Formula & Symmetry & Case & Method & Surface energy σ [J/m^2] \\
\hline
PaPt3 & P63/mmc & (0001) surface, 7.5 Å film & MACE-MPA-0 (machine-learned potential) & 1.27 \\